First-principles data

* a Ga dangling bond (backed by three N) near the interface of SiO2 on the polar faces of Al0.25Ga0.75N, 0.6 Å into the Al0.25Ga0.75N from interface 1, the metal face, (0001), of Al0.25Ga0.75N against SiO2, total charge 0, reaction: Ga• + HCl → Ga-Cl + H: LC-ωPBE (remark: one path at one site in one model; the released atom ends up bonded, not free; an end point may not be fully relaxed; may include a change elsewhere in the stack; more than one step, with one saddle converged; the path dips below its start; not checked against measurements) forward barrier 0.37 eV